Simulation summary

When Rh(111) bonded to In2O3(110) (bixbyite structure) is calculated with r2SCAN+rVV10, the interfacial separation is 1.78 angstrom. When Sb(0001) on PbWO4(001) (scheelite structure) is calculated with r2SCAN+rVV10 (remark: this method failed a lab check: a work of adhesion's change between two substrates), the work of separation is 0.30 J/m^2, the adhesion energy Wad (capped at twice the metal's surface energy) is 0.30 J/m^2 and the contact angle is 90 deg. When Cu(001) bonded to C(110) (diamond structure) is calculated with r2SCAN+rVV10 with HSE06 band edges, the n-type Schottky barrier is 4.00 eV. When 4H-SiC(000-1) covered by NbS is calculated with r2SCAN with HSE06 band edges (remark: this method failed its lab check), the n-type Schottky barrier is 1.64 eV and the p-type Schottky barrier is 1.50 eV. When the cubic TiW(110) [bcc (110)]/tetragonal CdZnTe2(100) [zincblende (110)] interface is calculated with r2SCAN+rVV10 with HSE06 band edges (remark: this method failed a lab check: a barrier's change between two metals on one substrate), the n-type Schottky barrier is 0.05 eV and the p-type Schottky barrier is 1.48 eV. When crystalline Mo3VN4 on an a-ZrO2 substrate, with 4.5 interfacial O atoms per nm² is calculated with r2SCAN with HSE06 band edges (remark: a learned potential made the glass; doubtful), the p-type Schottky barrier is 3.074 eV. When TiSi2 on GaAs(001) is calculated with r2SCAN with HSE06 band edges (remark: this method failed a lab check: a barrier's change between two contacts on one III–V crystal; this method failed a lab check: a barrier's change between two nitrides or other such compounds on Si or Ge), the n-type Schottky barrier is 0.56 eV and the p-type Schottky barrier is 0.67 eV. In experiments on TiSi2 on GaAs, the Schottky barrier for electrons is 0.76 eV (after RTA, ideality factor 1.09). When the 4H-SiC/a-La2Si2O7 interface is calculated with r2SCAN with hybrid band edges (remark: a learned potential made the glass), the ΔEv (semiconductor relative to the insulator) is 1.873 eV.